Calculated properties

| compound | symmetry | system | experimental value | theory | remark | work function Φ [eV] |
|---|---|---|---|---|---|---|
| Au2Ho | I4/mmm | (100) facet, t_film = 3.7 Å | - | GGA-PBEsol | - | 4.10 |
| Pt5Rh | Cmmm | (100) facet, t_film = 7.8 Å | - | HSE06 | - | 5.60 |
| AgRu5Y6 | Immm | (001) facet, t_film = 21.5 Å | - | r²SCAN | - | 3.59 |
| NiIrSrSb2 | - | (100) film, roughly 11 angstroms thick, using the ordered phase's crystallographic axes, outermost iridium atoms replaced by ruthenium | - | r²SCAN | - | 3.85 |
| NbV4Mn5 | P4/mmm | (101) surface, 11.3 Å film | - | HSE06 | - | 3.88 |
| SbAs2Se6 | C2/c | (110) facet, t_film = 15.8 Å | - | GGA-PBEsol | - | 4.87 |
| CeOBiS2 | P4/nmm | (101) facet, t_film = 7.8 Å | - | GGA-PBEsol | - | 3.38 |
| RuTi3 | Immm | (010) facet, t_film = 8.9 Å | - | r²SCAN | - | 4.55 |
| Ru2BaBP | I4mm | (100) facet, t_film = 8.0 Å | - | GGA-PBEsol | - | 3.84 |
| CrMo4Ta3 | P4/mmm | (110) facet, t_film = 8.9 Å | - | r²SCAN | - | 4.62 |
| Bi2Sn2Ca | R-3m | (10-11) facet, t_film = 11.6 Å | - | TM | - | 4.19 |
| MoHfSi4 | P4/mmm | (101) facet, t_film = 12.0 Å | - | mBEEF | - | 4.90 |
| RhTi3 | Cmcm | (001) facet, t_film = 8.8 Å | - | r2SCAN+SOC | - | 4.27 |
| Zn4Ag | C2/m | (001) facet, t_film = 5.5 Å | - | HSE06 | doubtful | 3.90 |
| PtRhMo | I4mm | (110) facet, t_film = 7.7 Å | - | r²SCAN | - | 4.87 |
| V2Ti3C5 | C2/m | (010) facet, t_film = 4.2 Å | - | v2-sregTM | - | 3.77 |
| SnZn5Ca6 | Immm | (100) facet, t_film = 7.7 Å | - | r²SCAN | - | 3.20 |
| Au3Cu2 | I4/mmm | (110) surface, 8.0 Å film | - | GGA-PBEsol | - | 5.08 |
| SrPt2CuGa | I-4m2 | (100) surface, 8.3 Å film | - | PBEsol+SOC | - | 3.75 |
| CoMo2B2 | Immm | (100) facet, t_film = 11.0 Å | - | HSE06 | - | 4.33 |
| Pt2Fe | I41/amd | (001) facet, t_film = 5.7 Å | - | PBEsol+SOC | - | 5.24 |
| MgLaCuZn | F-43m | (110) surface, 7.3 Å film | - | r2SCAN+D4+SOC | - | 3.12 |
| MoTa2 | I4/mmm | (110) facet, t_film = 11.3 Å | - | HSE06 | - | 4.81 |
| MoVS3Se | - | I substituting for S (site 2 of 3) in a sheet, 16.7% I | - | r²SCAN | doubtful | 5.94 |
| MoTa2HfC3 | R3m | (11-20) facet, t_film = 7.8 Å | - | SCAN+rVV10 | - | 3.97 |
| Al5Pd4Co | P4/mmm | (110) facet, t_film = 6.3 Å | - | HISS | doubtful | 4.90 |
| TaW4Mo5 | P4/mmm | (101) surface, 12.4 Å film | - | mBEEF | - | 3.89 |
| ZnMo2 | P-3m1 | (10-10) facet, t_film = 15.3 Å | - | GGA-PBEsol | - | 4.03 |
| rock-salt ScSe | Fm-3m | (110) surface, 15.3 Å film | - | BEEF-vdW | - | 3.41 |
| Ta10Ge7 | P-31m | (10-11) facet, t_film = 8.4 Å | - | r²SCAN | - | 3.98 |
| AgMgBa | I4/mmm | (100) facet, t_film = 4.7 Å | - | r²SCAN | - | 2.49 |
| Pd | Fm-3m | (311) surface, 5.8 Å film | Pd (Fm-3m): work function 4.99 eV (value at 0 K, vacuum thermionic emission) | GGA-PBEsol | - | 5.06 |